| crystal | space group | case | functional | frequency of the lowest Γ-point optical mode (negative values denote imaginary frequencies) [1/cm] |
|---|---|---|---|---|
| Pb3S2Se4Sn3 | P-3m1 | +1.5% uniaxial strain along [1-100] | r²SCAN | -53.52 |